First-principles data

When a Zn atom (bonded to 2 C, and to O and 2 Zn of the surface) of intact adsorbed ZnEt2 on (0001)-oriented wurtzite-phase ZnO, surface-hydroxylated to 5.6 bridging OH groups/nm² (adsorbed at a surface density of 0.92 × 10¹⁴ per cm²) is calculated with HSE06 ΔSCF on r²SCAN+rVV10 geometries (remark: its lab check passed, but had no case like this; the slab has an unscreened polarization field; the slab's own field lowers the top's lines by roughly 0.2 eV against the substrate's; at best metastable, as a reacted form is lower; a bond of the surface opens), the zinc 2p3/2 core-electron binding energy shift (ΔCEBE) from the same level in the substrate is 1.17 eV.